When the recoil ejection of MoCl from the surface of clean Mo(100) surface after addition of 1.3 Cl/nm² (outward normal recoil on the MoCl moiety as a whole, bridging ligands shared with neighbours included, surface coordination 9 Mo-Mo/1 Cl-Mo, Mo 2.11 Å down from the highest atom, 0.79 nm² surface cell, 0 K, 8.232 eV, one trajectory) is calculated with r²SCAN molecular dynamics, the magnetic moment within the MoCl's atomic spheres (at 15.9 fs) is 0.00 μB, the magnetic moment within the MoCl's atomic spheres (at 33.59 fs) is 2.67 μB, the magnetic moment within the MoCl's atomic spheres (at 53.54 fs) is 3.22 μB, the magnetic moment within the MoCl's atomic spheres (at 76.5 fs) is 3.54 μB, the magnetic moment within the MoCl's atomic spheres (at 101.5 fs) is 3.81 μB and the magnetic moment within the MoCl's atomic spheres (at 131 fs) is 3.94 μB.